{"formula": "α-cristobalite SiO2(101) with a single-silanol density of 4.9 nm⁻²", "case": "reaction O-SnMe(NMe2)2* + NH3 → O-SnMe(NH2)(NMe2)* + HNMe2 (co-reactant's ligand exchange; following O-H* + SnMe(NMe2)3 → O-SnMe(NMe2)2* + HNMe2; the grafted Sn is bonded to one O of the surface), simulation box cross-sectional area: 1.63 nm2", "xc": "rev-vdW-DF2//r2SCAN+rVV10", "remark": "r2SCAN+rVV10 missed its lab check on barriers; a barrierless path may exist", "transition-state energy above the adsorbed reactants [eV]": 0.40, "relative energy of the TS (separated reactants = 0) [eV]": -0.22, "reverse barrier height measured from the adsorbed product state [eV]": 0.59, "overall energy barrier including desorption (largest rise from any state to a subsequent one) [eV]": 0.87}